Computed values

At the r2SCAN+rVV10 on r2SCAN geometries level, cleavage along the (111) plane of TiSi₂ (titanium disilicide) [Fddd, #70] (C54, lattice parameters b < a < c, cleaved between adjacent Si planes spaced 0.93 Å apart) (remark: not checked against measurements; r2SCAN probably overstates the clean faces' magnetism) shows a rigid W_sep (both faces together, unrelaxed) of 4.86 J/m² and a maximum traction under rigid separation (estimated at the r2SCAN peak-traction opening) of 30.0 GPa.